Within harmonic transition-state theory on r2SCAN+rVV10//rev-vdW-DF2, the dissociation of adsorbed NH3 into adsorbed NH2 and H on CH2CHCH2-precovered Mo(110) (1.8 CH2CHCH2 per nm²) (lateral cell area: 1.12 nm²) (remark: the same calculation in rev-vdW-DF2 missed its lab check on clean surfaces' barriers) is found to have a log10 of the forward rate constant in s⁻¹ (200 °C) of 7.0, a log10 of the forward rate constant in s⁻¹ (300 °C) of 7.9, a log10 of the forward rate constant in s⁻¹ (400 °C) of 8.6 and a log10 of the backward rate constant in s⁻¹ (300 °C, per site at unit coverages) of -1.9.
Within harmonic transition-state theory on RPBE//rev-vdW-DF2, the reaction CH3CH2C* → CH3CHC* + H* on Ru(0001) is found to have a log10 of the forward rate constant in s⁻¹ (200 °C) of 8.1, a log10 of the forward rate constant in s⁻¹ (300 °C) of 8.9, a log10 of the forward rate constant in s⁻¹ (400 °C) of 9.5 and a log10 of the backward rate constant in s⁻¹ (300 °C, per site at unit coverages) of 8.2.